When the $\mathrm{Re_{Ca}}$ defect in davemaoite (CaSiO$_{3}$) (#221) (1-in-7 replacement) is calculated with r2SCAN (remark: doubtful: two programs disagree under PBEsol), the largest local spin magnetic moment μ$_{spin}$ is 4.385 Bohr magnetons.
When Mo1 N2 Zr1 (#62) is calculated with PBEsol, the DOS within ~0.4 eV of E$_{F}$ is 0.310 states/eV per atom, the Voigt–Reuss–Hill shear modulus is 163.4 GPa, the Hill Young's modulus E$_{H}$ is 415.8 GPa, the Poisson's ratio (Voigt–Reuss–Hill average) is 0.272, the longitudinal wave velocity of the polycrystalline aggregate is 7.937 km/s and the polycrystalline transverse sound velocity is 4.441 km/s.
We ran r2SCAN on Ag6 Au5 Ga1(001) surface (#71) (film thickness 11.9 Å) and found that its E$_{vac}$ − E$_{F}$ is 4.58 eV.
When the (110) surface of Ti3Se4 (C2/m) (10.0 Å film) is calculated with PBEsol, the surface energy is 0.88 J/m^2.
We ran LDA on Ag4 S3 Sr2 Te1 (#38) (remark: doubtful: it includes the strain energy of another functional's geometry) and found that its alloy formation enthalpy from the I4/mmm parent compounds SrAg$_{2}$Te$_{2}$ and SrAg$_{2}$S$_{2}$ is 24.60 meV/atom.
When Co1 Pd2 Pt2 (#139) is calculated with PET-OMat-S (machine-learned potential), the elastic constant C$_{44}$ is 83.86 GPa, the Poisson's ratio (Voigt–Reuss–Hill average) is 0.328, the longitudinal wave velocity of the polycrystalline aggregate is 4.291 km/s, the polycrystalline transverse sound velocity is 2.171 km/s and the θ$_{D}$ from elastic constants is 296.4 K.
When the $\mathrm{V_{Ru}}^{0}$ defect (8-fold site) in Al1 Cu1 Mo2 Ru4 (#166) (32-atom simulation cell) is calculated with PBEsol, the DOS within ~0.4 eV of E$_{F}$ is 0.463 states/eV per atom.
We ran rev-vdW-DF2 on ordered TaSe$_{0.25}$S$_{2.75}$ (#6) and found that its volume per atom is 18.9 Å^3/atom.
When the $\mathrm{V_{N}}^{0}$ defect in Ac2 Cl1 N1 O1 (#156) (30-atom simulation cell) is calculated with PBEsol, the total spin magnetic moment of the cell is 0.938 Bohr magnetons and the largest local spin magnetic moment μ$_{spin}$ is 0.030 Bohr magnetons.
When the $\mathrm{Na_{Ta}}$ defect in theta-TaN (1-in-18 replacement) is calculated with r²SCAN-L, the DOS within ~0.4 eV of E$_{F}$ is 0.219 states/eV per atom.
We ran HSE06 on Ag2 Ge1 Mg1 O4 (#82) and found that its calculated smallest direct gap is 2.066 eV and its hole effective mass (harmonic mean over directions) is 2.498 m0.
We ran r2SCAN on V substituting for Hf (next to 10 Hf and 2 Si) in Hf8Si (I4/mmm) (1 in 24) and found that its substitutional energy is 0.64 eV.
When the $\mathrm{B_{Si}}$ defect in Rb2 S3 Si1 (#12) (1-in-6 replacement) is calculated with LDA, the total spin magnetic moment of the cell is 1 Bohr magnetons and the largest local spin magnetic moment μ$_{spin}$ is 0.496 Bohr magnetons.
When the $\mathrm{V_{S}}^{0}$ defect in ordered PbS$_{0.5}$Se$_{0.5}$ (#123) (32-atom cell, chemical potentials of the pure elements) is calculated with r2SCAN, the defect formation energy is 2.30 eV.
When the $\mathrm{F_{i}}^{0}$ defect in Au1 Cr1 F6 (#148) (32-atom simulation cell) is calculated with r2SCAN (remark: doubtful: the moment doesn't fit the electron count, so bands are partly filled on this k-mesh), the calculated occupied-unoccupied gap is 0.000 eV.
When O3 Sn1 Sr1(110) surface (#63) (film thickness 9.2 Å) is calculated with HISS, the calculated band gap is 4.20 eV. Experimentally, bulk O3 Sn1 Sr1 (perovskite, Pnma) has an optical gap of 4.06 eV.
We ran HSE06 on the (110) surface of NbCo2Cu (Fm-3m) (6.1 Å film) and found that its DOS within ~0.2 eV of E$_{F}$ is 0.612 states/eV per atom.
When Al5 O36 Sc3 Y16 (#1) is calculated with AM05 (remark: doubtful), the hole effective mass (harmonic mean over directions) is 5.163 m0.
We ran PBEsol on C1 Sc2(11$\bar{2}$0) surface (#164) (film thickness 11.5 Å) and found that its calculated band gap is 0.00 eV.
When half-Heusler GdPdBi is calculated with HSE06, the magnetization M is 2.33 μB/atom.
When P substituting for Se (4-fold site) in BaYCuSe3 (Cmcm) (1 in 18) is calculated with HSE06, the calculated largest energy gap near the Fermi level is 1.497 eV and the calculated occupied-unoccupied gap is 0.000 eV.
We ran r2SCAN on the (11-20) surface of Mg4IrPtSi2 (P-6m2) (10.5 Å film) and found that its E$_{vac}$ − E$_{F}$ is 4.33 eV.
We ran PBEsol+DMFT on the (001) surface of VOF (P41212) (9.1 Å film) and found that its largest screened d-shell local moment in the paramagnetic phase is 1.969 Bohr magnetons and its instantaneous d-shell moment (maximum over sites) is 2.156 Bohr magnetons.
We ran r2SCAN on a neutral Y-on-Mg antisite in MgYCu4 (F-43m) (24-atom cell) and found that its average nearest-neighbor outward relaxation at the defect site is 0.022 angstrom and its maximum host-atom displacement Δr$_{max}$ is 0.076 angstrom.